We ran HSE06 on r²SCAN geometries on an O atom (bonded to 2 Ga and 2 Zn; 2.75 Å from the defect) at an O vacancy holding one H (charge -1; as H on metal; the missing O was bonded to 1 In, 2 Ga and 1 Zn; nearest metals Zn at 2.1 Å, In at 2.2 Å, Ga at 2.2 Å, Ga at 2.8 Å and Zn at 3.1 Å) in amorphous In-Ga-Zn oxide (In:Ga:Zn = 1:4:1) (remark: such values missed their lab check; a learned potential made the glass; it may ionize in a larger cell; metals trap two of the electrons, and in HSE06 such forms are almost never as stable as charge +1) and found that its ¹⁷O C_Q is 4.01 MHz.
When an O atom (neighbours Ga at 1.88 Å (which has 4 O), In at 2.18 Å (5 O), In at 2.19 Å (6 O), In at 2.22 Å (5 O); 3.11 Å from the defect) at interstitial H (charge -1; as H on metal; nearest metals In at 1.9 Å, In at 2.3 Å, Ga at 3.0 Å, Ga at 3.1 Å and In at 3.2 Å) in amorphous In-Ga mixed oxide with a molar In-to-Ga ratio of 2:1 is calculated with r2SCAN (remark: such values missed their lab check; a learned potential made the glass; usually not the lowest form at this charge), the ¹⁷O C_Q is -2.35 MHz and the quadrupolar asymmetry parameter ηQ is 0.73.
When an O atom (bonded to 1 In and 2 Ga; to 1 In and 3 Ga without the defect; 2.46 Å from the defect) at an O vacancy (charge +2; the missing O was bonded to 1 In and 2 Ga; nearest metals Ga at 2.5 Å, In at 2.7 Å, In at 3.4 Å, Ga at 3.6 Å and Ga at 3.7 Å) in amorphous In-Ga oxide (In:Ga = 1:5) is calculated with LAK on r²SCAN geometries (remark: such values missed their lab check; a learned potential made the glass; includes a lasting rearrangement of the glass), the ¹⁷O C_Q is 5.01 MHz.
We ran r2SCAN on an O atom (bonded to 1 In and 2 Ga; 3.18 Å from the defect) at interstitial H (charge -1; as H on metal; nearest metals In at 1.8 Å, Ga at 1.9 Å, Ga at 2.6 Å, In at 2.7 Å and Ga at 3.2 Å) in amorphous In-Ga mixed oxide with a molar In-to-Ga ratio of 1:2 (remark: such values missed their lab check; a learned potential made the glass; usually not the lowest form at this charge) and found that its ¹⁷O C_Q is 4.78 MHz and its quadrupolar asymmetry parameter ηQ is 0.40.
We ran LAK on r²SCAN geometries on an O atom (bonded to 2 Ga and 2 Zn; to 1 Ga and 2 Zn without the defect; 2.54 Å from the defect) at interstitial H (charge -1; as H on metal; nearest metals Ga at 1.6 Å, Zn at 2.5 Å, Zn at 3.0 Å, Zn at 3.1 Å and Zn at 3.2 Å) in amorphous Ga-Zn mixed oxide with a molar Ga-to-Zn ratio of 2:1 (remark: such values missed their lab check; a learned potential made the glass; usually not the lowest form at this charge) and found that its ¹⁷O C_Q is -3.30 MHz.
When an O atom (bonded to 2 In and 2 Zn at 1.94 to 2.29 Å) in amorphous mixed oxide of indium, gallium and zinc in the atomic proportions 3:1:1 (defect-free, quenched sample 6) is calculated with r²SCAN with semicore states (remark: such values missed their lab check; a learned potential made the glass), the ¹⁷O C_Q is -1.71 MHz.
We ran r²SCAN with semicore states on an O atom (bonded to 1 In and 2 Zn at 1.94 to 2.15 Å) in amorphous In-Ga-Zn oxide (In:Ga:Zn = 5:1:6) (defect-free, quenched sample 7) (remark: such values missed their lab check; a learned potential made the glass) and found that its ¹⁷O C_Q is -3.34 MHz.
When an O atom (bonded to 2 Ga and 1 Zn; 3.04 Å from the defect) at an O vacancy holding one H (charge -1; as H on metal; the missing O was bonded to 2 Ga and 1 Zn; nearest metals Ga at 1.4 Å, Ga at 2.0 Å, Zn at 2.0 Å, Ga at 3.3 Å and Ga at 3.5 Å) in amorphous Ga-Zn mixed oxide with a molar Ga-to-Zn ratio of 1:1 is calculated with HSE06 on r²SCAN geometries (remark: such values missed their lab check; a learned potential made the glass; metals trap two of the electrons; includes a lasting rearrangement of the glass), the ¹⁷O C_Q is 5.58 MHz.
When an O atom (bonded to 1 In, 1 Ga and 2 Zn; 3.94 Å from the defect) at interstitial H (charge -1; as H on metal; nearest metals Ga at 1.6 Å, Ga at 2.7 Å, Zn at 2.7 Å, Zn at 3.0 Å and Zn at 3.3 Å) in amorphous mixed oxide of indium, gallium and zinc in the atomic proportions 1:2:1 is calculated with LAK on r²SCAN geometries (remark: such values missed their lab check; a learned potential made the glass; usually not the lowest form at this charge), the ¹⁷O C_Q is -2.77 MHz.
When an O atom (bonded to 4 In; 3.05 Å from the defect) at an O vacancy (charge 0; the missing O was bonded to 3 In; nearest metals In at 1.6 Å, In at 1.7 Å, In at 2.0 Å and In at 3.8 Å) in amorphous In-Zn oxide (In:Zn = 5:1) is calculated with LAK on r²SCAN geometries (remark: such values missed their lab check; a learned potential made the glass), the ¹⁷O C_Q is 1.55 MHz.
When an O atom (bonded to 1 Ga and 2 Zn; to 1 Ga and 3 Zn without the defect; 1.83 Å from the defect) at interstitial H (charge +1; as a hydroxyl; nearest metals Ga at 2.3 Å, Zn at 2.4 Å, Zn at 2.5 Å, Zn at 2.5 Å and Ga at 2.9 Å) in amorphous InGaZnO4 of low density (5.53 g/cm³) is calculated with LAK on r²SCAN geometries (remark: such values missed their lab check; a learned potential made the glass), the ¹⁷O C_Q is 4.65 MHz.
We ran HSE06 on r²SCAN geometries on an O atom (bonded to 2 In and 2 Zn; 2.83 Å from the defect) at an O vacancy with one H 3.8 Å away (charge -1; as H on metal; the missing O was bonded to 3 In and 1 Zn; the metals nearest to the vacant site are Zn at 1.8 Å, In at 1.8 Å, In at 2.2 Å, Zn at 2.9 Å and In at 3.2 Å) in amorphous In-Zn mixed oxide with a molar In-to-Zn ratio of 2:1 (remark: such values missed their lab check; a learned potential made the glass; it may ionize in a larger cell; metals trap two of the electrons, and in HSE06 such forms are almost never as stable as charge +1) and found that its ¹⁷O C_Q is -3.43 MHz.
When an O atom (bonded to 3 In and 1 Zn; 3.93 Å from the defect) at interstitial H (charge -1; as H on metal; nearest metals Ga at 1.6 Å, In at 2.9 Å, In at 3.1 Å, Zn at 3.2 Å and In at 3.3 Å) in amorphous In-Ga-Zn oxide (In:Ga:Zn = 10:1:1) is calculated with HSE06 on r²SCAN geometries (remark: such values missed their lab check; a learned potential made the glass; the structure isn't a minimum in HSE06; usually not the lowest form at this charge), the ¹⁷O C_Q is 2.30 MHz.
When an O atom (neighbours Zn at 1.87 Å (which has 3 O), Zn at 1.98 Å (4 O), Zn at 2.04 Å (4 O), Zn at 2.07 Å (5 O); 2.93 Å from the defect) at an O vacancy (charge +2; the missing O was bonded to 2 Ga and 1 Zn; nearest metals Ga at 1.4 Å, Zn at 2.2 Å, Ga at 2.5 Å, Zn at 2.7 Å and Zn at 2.8 Å) in amorphous mixed oxide of indium, gallium and zinc in the atomic proportions 2:1:3 is calculated with HSE06 on r²SCAN geometries (remark: such values missed their lab check; a learned potential made the glass; includes a lasting rearrangement of the glass), the ¹⁷O C_Q is 1.29 MHz and the quadrupolar asymmetry parameter ηQ is 0.58.
When an O atom (bonded to 1 Ga and 2 Zn; 3.33 Å from the defect) at an O vacancy (charge 0; the missing O was bonded to 2 Ga and 1 Zn; nearest metals Ga at 1.2 Å, Ga at 1.6 Å, Zn at 2.5 Å, Ga at 3.1 Å and Ga at 3.3 Å) in amorphous Ga-Zn oxide (Ga:Zn = 5:1) is calculated with LAK on r²SCAN geometries (remark: such values missed their lab check; a learned potential made the glass), the ¹⁷O C_Q is 4.60 MHz.
We ran LAK on r²SCAN geometries on an O atom (bonded to 2 In, 1 Ga and 1 Zn; 2.87 Å from the defect) at an O vacancy (charge +2; the missing O was bonded to 2 In, 1 Ga and 1 Zn; nearest metals In at 2.3 Å, Zn at 2.3 Å, In at 2.9 Å, Ga at 2.9 Å and Ga at 3.4 Å) in amorphous mixed oxide of indium, gallium and zinc in the atomic proportions 2:3:1 (remark: such values missed their lab check; a learned potential made the glass) and found that its ¹⁷O C_Q is 3.16 MHz.
When an O atom (bonded to 2 In and 2 Ga; to 2 In and 1 Ga without the defect; 3.44 Å from the defect) at an O vacancy with one H 3.3 Å away (charge -1; as H on metal; the missing O was bonded to 1 In and 2 Ga; the metals nearest to the vacant site are In at 1.5 Å, Ga at 1.7 Å, Ga at 2.7 Å, Ga at 3.5 Å and In at 3.7 Å) in amorphous In-Ga mixed oxide with a molar In-to-Ga ratio of 1:1 is calculated with HSE06 on r²SCAN geometries (remark: such values missed their lab check; a learned potential made the glass; metals trap two of the electrons, and in HSE06 such forms are almost never as stable as charge +1), the ¹⁷O C_Q is -2.45 MHz.
We ran LAK on r²SCAN geometries on an O atom (bonded to 1 In and 3 Zn at 1.95 to 2.15 Å) in amorphous In-Zn mixed oxide with a molar In-to-Zn ratio of 1:2 (defect-free, quenched sample 7) (remark: such values missed their lab check; a learned potential made the glass; the sign means little, as η is near 1) and found that its ¹⁷O C_Q is 1.81 MHz.
We ran HSE06 on r²SCAN geometries on an O atom (bonded to 3 In and 1 Ga; 2.99 Å from the defect) at interstitial H (charge -1; as H on metal; nearest metals In at 1.8 Å, In at 1.9 Å, Ga at 2.9 Å, Ga at 3.0 Å and Ga at 3.1 Å) in amorphous mixed oxide of indium, gallium and zinc in the atomic proportions 3:2:1 (remark: such values missed their lab check; a learned potential made the glass; usually not the lowest form at this charge; includes a lasting rearrangement of the glass) and found that its ¹⁷O C_Q is -2.14 MHz.
We ran LAK on r²SCAN geometries on an O atom (bonded to 2 In and 2 Zn; 3.37 Å from the defect) at interstitial H (charge +1; as a hydroxyl; nearest metals In at 2.6 Å, Zn at 2.7 Å, In at 2.7 Å, Ga at 2.7 Å and In at 3.0 Å) in amorphous In-Ga-Zn oxide (In:Ga:Zn = 2:1:2) (remark: such values missed their lab check; a learned potential made the glass) and found that its ¹⁷O C_Q is -1.00 MHz.
We ran LAK on r²SCAN geometries on an O atom (bonded to 3 Ga; 3.45 Å from the defect) (the higher in coupling of 2 such) at an O vacancy with one H 2.4 Å away (charge -1; as H on metal; the missing O was bonded to 4 Ga; the metals nearest to the vacant site are Ga at 1.2 Å, Ga at 1.5 Å, Ga at 3.2 Å, Ga at 3.4 Å and Ga at 3.4 Å) in Ga₂O₃ in the amorphous state (remark: such values missed their lab check; a learned potential made the glass; metals trap two of the electrons) and found that its ¹⁷O C_Q is 4.54 MHz.
We ran r²SCAN with semicore states on an O atom (bonded to 4 Zn at 1.91 to 2.11 Å) in amorphous In-Zn oxide (In:Zn = 1:5) (defect-free, quenched sample 4) (remark: such values missed their lab check; a learned potential made the glass) and found that its ¹⁷O C_Q is 3.77 MHz.
When an O atom (bonded to 4 Zn; 2.81 Å from the defect) at an O vacancy with one H 3.9 Å away (charge -1; as H on metal; the missing O was bonded to 1 Ga and 3 Zn; the metals nearest to the vacant site are Zn at 1.5 Å, Zn at 1.6 Å, Zn at 1.8 Å, Zn at 2.0 Å and Zn at 3.3 Å) in amorphous Ga-Zn mixed oxide with a molar Ga-to-Zn ratio of 1:2 is calculated with HSE06 on r²SCAN geometries (remark: such values missed their lab check; a learned potential made the glass; metals trap two of the electrons, and in HSE06 such forms are almost never as stable as charge +1), the ¹⁷O C_Q is 2.58 MHz.